DFT results

| Formula | Space group | Case | measured | Functional | Remark | Result |
|---|---|---|---|---|---|---|
| 1T-TiTe2(0001) slab | - | - | - | the study of adsorption in BEEF-vdW (on RPBE's structures) | - | Bayesian error estimate σ for the adsorption energy of oxygen (BEEF-vdW) 0.47 eV; BEEF-vdW ensemble standard deviation of the OOH adsorption energy 0.28 eV; BEEF-vdW error estimate for the adsorption energy of O relative to that of OOH 0.41 eV |
| Cu2MnSe4 | Imma | - | - | r2SCAN | - | maximum local magnetic moment 3.30 Bohr magnetons; saturation magnetization 0.23 T; absolute value of the spin polarization at EF 30 %; energetic preference for ferromagnetism over the lowest-lying alternative ordering 12 meV per magnetic atom |
| Mn2Ga3(121) slab | P4/m | - | - | RPBE | - | RPBE adsorption energy of N 0.38 eV |
| L12 TaRh3 | - | - | - | r2SCAN | - | total magnetic moment per atom 0.00 Bohr magnetons per atom |
| Zn4V2O9 | P21 | - | - | r2SCAN | - | Wulff shape flatness 1.1 |
| CaAl12O19 | P63/mmc | - | - | GW (G0W0@r2SCAN) | - | theoretical VBM–CBM gap 7.78 eV |
| Cu2ZnSiS4 | Pc | - | Cu2ZnSiS4 (α, orthorhombic): band gap 3.25 eV | HSE06 | - | theoretical VBM–CBM gap 3.07 eV |
| zircon-type ScVO4 | I41/amd | - | - | a search for surface states (r2SCAN) | - | theoretical extension of empty surface states into the gap from the conduction band edge 0.02 eV; theoretical band gap narrowing due to occupied surface states 0.37 eV; theoretical part of the energy gap Eg taken up by surface states 0.39 eV |
| stannite Cu2CdSnS4 | I-42m | - | - | r2SCAN | - | G-modulus 26 GPa; elastic modulus (E) 69 GPa |
| Sm3NS3 | Pnma | - | - | the Bethe-Salpeter equation (on r2SCAN's bands) | - | Eb^BSE (lowest singlet exciton) 0.123 eV; E(first non-dark singlet) − E(S1) 123 meV |
| Zr2RuOs(110) slab | Fm-3m | - | - | r2SCAN | - | E_vac − EF 4.24 eV |
| LaB3O6 | C2/c | (010) surface | - | r2SCAN | - | specific surface energy 0.62 J/m2 |
| La2MoO6(102) slab | I41/acd | - | - | r2SCAN | - | specific surface energy 0.80 J/m2 |
| CdSb2 | I4122 | Pd(i) defect | - | the study of a defect (r2SCAN+rVV10, against HSE06's band edges) | - | defect formation energy E_f (EF at midgap, most favorable chemical potentials) 0.91 eV; ΔEf of the interstitial (EF at mid-gap, μ of the pure element) -0.14 eV |
| CuGa2AsTe2 | I-4m2 | - | - | a search for surface states (r2SCAN) | a narrow gap among heavy atoms, without spin-orbit coupling | theoretical extension of empty surface states into the gap from the conduction band edge 0.00 eV; theoretical band gap narrowing due to occupied surface states 0.00 eV; theoretical part of the energy gap Eg taken up by surface states 0.00 eV |
| Zr2NbSi2 | P4/mbm | (310) surface | - | r2SCAN | - | specific surface energy 2.41 J/m2 |